We ran r2SCAN on a near-interface O interstitial at Al2O3 on Al0.25Ga0.75N(0001) (3.8 Å deep in amorphous Al2O3, from the Ga-face Al0.25Ga0.75N(0001) interface (no. 1), bonded to 2 Al and 1 O (charge 0) or to 3 Al (charge -2)) (remark: one site in one model; the same calculation in HSE06 missed its lab check) and found that its ε(0/-2) − E_VBM, Al0.25Ga0.75N is 0.94 eV.
When a missing nitrogen atom with 2 added hydrogen atoms near the interface of Si3N4 with the polar faces of Al0.25Ga0.75N (in Al0.25Ga0.75N, 1.4 Å from the metal-polar Al0.25Ga0.75N(0001)/Si3N4 interface (no. 1)) is calculated with r2SCAN (remark: one site in one model; the passivant doesn't stay bonded at the defect; its depth differs with its charge; the same calculation in HSE06 missed its lab check), the ε(+3/+1) − E_VBM, Al0.25Ga0.75N is 1.55 eV.
We ran HISS on an N vacancy near the interface of SiO2 on the polar faces of Al0.25Ga0.75N (5.8 Å into the Al0.25Ga0.75N from interface 2, the N face, (000-1), of Al0.25Ga0.75N against SiO2, at a site bonded to 2 Al + 2 Ga) (remark: one site in one model; includes a wider rearrangement of the stack; not converged with the cell's size; an unsure charge correction; the same calculation in HSE06 missed its lab check) and found that its ε(+3/+1) − E_VBM, Al0.25Ga0.75N is 1.23 eV.